* SnNbCl6 [C2/m]: r²SCAN+rVV10 atomic volume 27.0 Å³ per atom